Calculated properties

Ir(111) surface with a 1/4 ML (2×2) oxygen overlayer in fcc hollow sites, Si atom (in SiH; bonded to H, and to O and 2 Ir of the surface) of reacted SiH2 (split into SiH (on Ir and O) and H (on Ir)), coverage 0.98 × 10¹⁴ cm⁻² by RPBE ΔSCF on r2SCAN+rVV10 geometries (remark: its lab check passed, but had no case like this; other products may be lower) → silicon 2p3/2 electron binding energy below the Fermi level after calibration against a single experimental peak 99.81 eV
wurtzite aluminum nitride (space group No. 186), P atom occupying a N lattice site, charge +3, spin 1/2, about C1 symmetry, nucleus: Al with 4 N at 1.87 to 1.91 Å, 4.98 Å from the atom with the most spin by PBEsol on HSE06 geometries (remark: a lower, rearranged state exists; the isotropic part lacks core polarization) → ²⁷Al isotropic hyperfine coupling constant 8.79 MHz, axial part b of the aluminum-27 hyperfine interaction (A∥ = A_iso + 2b) 2.16 MHz
underdense amorphous InGaZnO4 of density 5.24 g/cm³, O atom (bonded to 1 In, 1 Ga and 1 Zn; 3.17 Å from the defect) at an O vacancy holding two H (charge 0; as two H on metals; the missing O was bonded to 2 In and 2 Zn; nearest metals In at 1.9 Å, In at 2.2 Å, Zn at 2.3 Å, Zn at 2.3 Å and Ga at 3.4 Å) by r²SCAN (remark: such values missed their lab check; a learned potential made the glass; the sign means little, as η is near 1) → C_Q(¹⁷O) 2.82 MHz, asymmetry parameter η of the electric field gradient tensor 0.94
SiI3N(CH3)2_ads → SiI2N(CH3)2_ads + I_ads on silicon-terminated TaSi2(10-12) by harmonic transition-state theory on rev-vdW-DF2 (remark: this method missed its lab check on barriers; the surface itself rearranges) → 300 °C reverse rate constant per site at unit coverages, log10(k/s⁻¹) -3.7
silicon-I, substitutional As impurity paired with an interstitial C atom, charge 0, spin 1/2, about Cs symmetry, nucleus: Si with 4 Si at 2.35 to 2.36 Å, 5.38 Å from the atom with the most spin, mean of 2 alike by HSE (remark: sensitive to the k-mesh; the isotropic part lacks core polarization) → ²⁹Si isotropic hyperfine coupling constant -9.14 MHz, ²⁹Si dipolar hyperfine coupling T (A∥ = a_iso + 2T) -1.23 MHz
α-cristobalite SiO2(101) with single silanols (one OH per surface Si) at 4.9 per nm², reaction O-Hf(NEtMe)3* + H2O + H2O → O-Hf(NEtMe)2(OH)* + HNEtMe + H2O (co-reactant's ligand exchange; following O-H* + Hf(NEtMe)4 → O-Hf(NEtMe)3* + HNEtMe; the grafted Hf is bonded to one O and one OH of the surface), 1.63 nm² simulation cell by transition-state theory on RPBE//r2SCAN+rVV10 (remark: r2SCAN+rVV10 missed its lab check on barriers; the products lie above the transition state) → log10 k (s⁻¹) for barrier crossing from the adsorbed state, 100 °C 4.8, log10 k (s⁻¹) for barrier crossing from the adsorbed state, 200 °C 6.1, log10 k (s⁻¹) for barrier crossing from the adsorbed state, 300 °C 7.0, log10 k (s⁻¹) for barrier crossing from the adsorbed state, 400 °C 7.6
Ge–O bond-breaking reaction in aqueous OH⁻ etching of SiGe oxide, modeled by the GeF3-OSiH3 cluster, with 3 extra explicit water molecules and 1 M etchant, via an associative route by r2SCAN-D4/SMD//B3LYP-D4 (remark: this method missed its lab check; rough, as its top isn't a saddle) → activation free energy at 25 °C (largest rise from the reactants or any earlier minimum) 35.6 kJ mol⁻¹, log10 of the Eyring rate constant per bond (s⁻¹) at 25 °C and 1 M etchant 6.6
Mn-containing symmetric tilt CSL boundary Σ13 (320)[001] in fcc-Cu, substitutional solute on the Cu site, 4.34 atoms nm⁻² by r2SCAN + Landauer transport (remark: this method missed its lab check on pure metals' clean boundaries; what a magnetic solute adds depends strongly on the functional; may not be converged) → excess specific resistance relative to the clean boundary 0.102 fΩ m², AR 0.219 fΩ m², mean electron reflection probability 20.3 %, Landauer conductance per unit area 0.9279 ×10¹⁵ S/m²
a rearranged form of amorphous Si3N4 with NH2 and NH, after replacing 3.4 NH2 per nm² by Cl, 1.16 nm² cell by r2SCAN+rVV10 (remark: a rebuilt layer, which a real surface needn't reach; one patch of a glass that a learned potential made) → N_broken (back bonds, per cell) 1
AlMe2Cl adsorbed on bare monoclinic HfO2(001), molecular adsorption, coverage 0.95 nm⁻² by ωB97M-V//r2SCAN+rVV10 (remark: not checked against measurements; counts from the monomer, though the vapour can be largely dimers; the surface is metastable, as it has a lower form; a bond of the surface opens) → E_ad (negative values indicate attraction to the surface) -3.39 eV
Al(C2H5)2I adsorbed on the Al-terminated θ-CuAl2(001) surface by rev-vdW-DF2 → minimum Al(ads)-Al(surf) bond distance 2.81 Å, nearest surface Al distance from adsorbate I 2.80 Å, intramolecular Al–C bond length of the adsorbed species 2.00 Å, d_max(C-C) within the adsorbate 1.54 Å, intramolecular Al–I bond length of the adsorbed species 2.73 Å
gas-phase reaction Al(CH3CH(CH3)O)(CH3)2 → Al(CH3)2 + CH3CH(CH3)O by a collision-limit estimate on r2SCAN-D4//PBE0-D3(BJ) with Lindemann falloff (remark: not checked against measurements) → log10 of the upper limit to the rate constant in s⁻¹ at 300 °C in 100 Pa of N2 -23.3